Q: What does DFT (PBEsol) give for Al3B5As8 in Pm?
A: The density of states N(E) averaged over approximately EF ± 0.4 eV is 0.208 states/eV per atom.

Q: What does DFT (PBEsol) give for hexagonal LaAl3C3 in P6_3/mmc?
A: The density of states N(E) averaged over approximately EF ± 0.4 eV is 0.181 states/eV per atom.

Task: estimate the revPBE result for monoclinic Zr2CN in C2/m.
Answer: density of states N(E) averaged over approximately EF ± 0.4 eV 0.283 states/eV per atom

Q: What does SCAN give for monoclinic Au5Cu3Sn8 in P2/m (+2% uniaxial strain along [001])?
A: The density of states N(E) averaged over approximately EF ± 0.4 eV is 0.327 states/eV per atom.

Task: estimate the r2SCAN meta-GGA result for hexagonal W3VS8 in P-6m2.
Answer: density of states N(E) averaged over approximately EF ± 0.4 eV 0.101 states/eV per atom, spin polarization P close to the Fermi level -40.11 % and maximum spin magnetic moment on a single atom 0.972 μB

Task: estimate the DFT (PBEsol) result for orthorhombic Co3NiSi8 in Cmmm (+2% uniaxial strain along [100]).
Answer: density of states N(E) averaged over approximately EF ± 0.4 eV 0.283 states/eV per atom

Q: What does DFT-LDA give for monoclinic Ta3Nb4N7 in C2/m?
A: The density of states N(E) averaged over approximately EF ± 0.4 eV is 0.381 states/eV per atom.

Q: What does rev-vdW-DF2 give for orthorhombic TaTiGe2 in Pmmn (on the lattice of HfTiGe2)?
A: The density of states N(E) averaged over approximately EF ± 0.4 eV is 0.520 states/eV per atom.

Task: estimate the DFT (PBE) result for hexagonal Hf3Al3C5 in P6_3/mmc (+1% biaxial strain in the (0001) plane, other dimensions held).
Answer: density of states N(E) averaged over approximately EF ± 0.4 eV 0.085 states/eV per atom and average in-plane stress (tensile positive) 5.241 GPa

Q: What does PBE+D3(BJ) give for monoclinic In2B4N3P3 in Cm?
A: The density of states N(E) averaged over approximately EF ± 0.4 eV is 0.173 states/eV per atom.

Q: What does RPBE give for orthorhombic VS (vanadium monosulfide) in Cmcm (remark: doubtful: a missing or small moment may come from starting with too little spin, or none)?
A: The density of states N(E) averaged over approximately EF ± 0.4 eV is 0.857 states/eV per atom.

Q: What does r2SCAN meta-GGA give for tetragonal Mn3PtN in P-4m2?
A: The density of states N(E) averaged over approximately EF ± 0.4 eV is 0.424 states/eV per atom and the maximum spin magnetic moment on a single atom is 3.710 μB.